DFT results

crystal, space group, theory, mean density of states in a window of roughly ±0.2 eV centred on E_F [states/eV per atom], ⟨v_F⟩ [10⁵ m/s], modulus of rigidity (Hill average) [GPa], E_Hill [GPa], elastic stiffness c11 [GPa], elastic stiffness c12 [GPa]
CaLa2Zn, P4mm, DFT (PBEsol), 1.155, 2.912, 20.38, 49.47, 59.43, 12.17